CuNi2Sb (space group Fm-3m), neutral copper monovacancy (V(Cu)), cell size N_atoms = 32
functional: vdW-DF3-opt1
DOS within ~0.4 eV of EF: 0.555 states/eV per atom

CaCu2O3 (space group Pmmn), substitutional fluorine on the oxygen site (F(O)) (4-fold site), substitution level 1/24
functional: DFT (PBEsol)
substitution energy: -0.63 eV

RuSn4Zn (space group I4/mcm)
functional: r2SCAN+D3(BJ)
remark: doubtful
DOS within ~0.4 eV of EF: 0.258 states/eV per atom

Mg2Ga9Al (space group P4/mmm), neutral Ga vacancy (site 1 of 4), 24-atom cell
functional: optB88-vdW
DOS within ~0.4 eV of EF: 0.392 states/eV per atom

AlGe4Hf2 (space group P-4m2)
functional: HSE06 hybrid DFT
C33: 141.9 GPa
C44: 74.74 GPa
Poisson's ratio νH in the Hill approximation: 0.266

GeNi3Te2 (space group P63/mmc), two-dimensional structure, number of layers: 2
functional: DFT-LDA
cleaving energy: 0.36 J/m^2

akimotoite (MgO3Si) (space group R-3), substitutional hafnium on the magnesium site (Hf(Mg)), substitution level 1/14
functional: r2SCAN meta-GGA
substitution energy: 5.32 eV

B4InPSb4 (space group I-4), neutral antimony monovacancy (V(Sb)), 30-atom cell, chemical potentials of the pure elements
functional: DFT (PBEsol)
defect formation enthalpy ΔHf: 1.45 eV

La3RuTe (space group C2/m)
functional: PET-OMat-S (machine-learned potential)
remark: without LO-TO splitting
highest Γ-point phonon frequency: 142 1/cm

MgS2Zn (space group P-4m2), substitutional chlorine on the sulfur site (Cl(S)), +1.5% biaxial strain in the (001) plane, 1/16 doping
functional: SevenNet-l3i5 (machine-learned potential)
substitution energy: 0.15 eV

Al2Co8Mn4SiSn (space group C2/m)
functional: HSE06 hybrid DFT
calculated bandgap: 0.00 eV

ScCoCuIn (space group F-43m), neutral In-on-Cu antisite, 32-atom cell, from the pure elements
functional: r2SCAN meta-GGA
remark: doubtful
defect formation enthalpy ΔHf: 0.82 eV

Pt2Si3 (space group P63/mmc), substitutional cadmium on the platinum site (Cd(Pt)), substitution level 1/12
functional: OFR2
DOS within ~0.4 eV of EF: 0.286 states/eV per atom

Pt2STe3 (space group C2/m), two-dimensional structure, number of layers: 2
functional: r2SCAN+D3(BJ)-ATM+SOC
DOS within ~0.2 eV of EF: 0.135 states/eV per atom

C4Sc2Zr3 (space group C2/m), substitutional tantalum on the zirconium site (Ta(Zr)) (6-fold site), substitution level 1/9
functional: r2SCAN meta-GGA
substitution energy: -0.05 eV

HfTi5Ga6 (space group Immm), neutral Hf-on-Ga antisite (next to 4 Ga, 2 Hf and 6 Ti), 36-atom cell
functional: r2SCAN meta-GGA
DOS within ~0.4 eV of EF: 0.710 states/eV per atom

BaCdO7P2 (space group P-1), neutral phosphorus monovacancy (V(P)) (site 1 of 2), 44-atom cell, chemical potentials of the pure elements
functional: SevenNet-l3i5+D3(BJ) (machine-learned potential)
defect formation enthalpy ΔHf: 10.76 eV

NaAg2PS4 (space group I-42m), As substituting for P, 1 in 4
functional: PBE0
calculated largest energy gap near the Fermi level: 3.126 eV
calculated electronic gap between occupied and empty levels: 3.126 eV

GaInSrZn2 (space group I4mm), neutral zinc monovacancy (V(Zn)), cell size N_atoms = 25
functional: r2SCAN meta-GGA
avg. 1NN radial relaxation around the defect (+ outward, − inward): -0.167 Å
maximum displacement of a host atom from its unrelaxed position: 0.289 Å

MgYAgCu (space group F-43m), neutral Mg vacancy, 32-atom cell
functional: DFT-LDA
DOS within ~0.4 eV of EF: 0.660 states/eV per atom

CoI2O6 (space group P21), substitutional nitrogen on the oxygen site (N(O)) (site 1 of 6), substitution level 1/24
functional: DFT (PBEsol)
substitution energy: 3.31 eV

GeHf2NiSi, (010)-oriented film, thickness: approx. 8 Å, indexing: ordered cell, substitution: V for outermost Ge
functional: DFT (PBEsol)
work function Φ: 4.18 eV

double perovskite La2LiO6Sb, (010) surface, t_film = 8.6 Å
functional: HSE06 hybrid DFT
calculated min. direct gap: 4.055 eV

Al3Sr2Zn (space group Cm), substitutional barium on the strontium site (Ba(Sr)) (site 2 of 2), substitution level 1/8
functional: r2SCAN meta-GGA
substitution energy: 0.19 eV

Ag2BGaO4 (space group I-4), (100) surface, t_film = 7.3 Å
functional: r2SCAN meta-GGA
ionization potential (IP): 5.67 eV

Al4CuIr3 (space group P4/mmm)
functional: BEEF-vdW
remark: doubtful: it includes the strain energy of another functional's geometry
ΔHf: -0.76 eV/atom

FeGaMn2 (space group P4/mmm)
functional: DFT (PBEsol)
DOS within ~0.4 eV of EF: 0.887 states/eV per atom
spin polarization around the Fermi energy: 13.62 %
max. atomic spin moment ms: 1.914 Bohr magnetons

Cd4Te5Zn (space group I-4), (100) surface, t_film = 20.2 Å
functional: N12-SX
E_vac − E_CBM: 3.87 eV

CMo2NTa2 (space group P-3m1), (11-20) surface, t_film = 9.3 Å
functional: r2SCAN+SOC
work function Φ: 3.82 eV

Al9Cu4Pt2 (space group R3), substitutional lead on the platinum site (Pb(Pt)) (site 2 of 2), substitution level 1/4
functional: r2SCAN meta-GGA
cell parameter a: 7.251 Å
lattice constant c: 15.54 Å
mean dopant–neighbour distance over the 11 closest atoms: 2.947 Å
change in average atomic volume: 4.045 %

huntite-type B4Fe3LaO12
functional: r2SCAN+rVV10
remark: not the ground state
max. atomic spin moment ms: 4.093 Bohr magnetons

Al4Co5Ta (space group P4/mmm), (110) surface, t_film = 7.9 Å
functional: mBEEF
remark: doubtful: it includes the strain energy of another functional's geometry
surface energy σ: 2.65 J/m^2